DFT results

formula, system, method, shortest aluminum-ruthenium distance [Å], q_Bader(Al solute) [e], expansion normal to the boundary relative to the clean boundary [Å]
Al at the symmetric (112̄2)[11̄00] tilt GB in Ru (hcp), "taking the place of ruthenium atoms, 4.23 solute atoms per square nanometre", r²SCAN, 2.62, 2.01, 0.00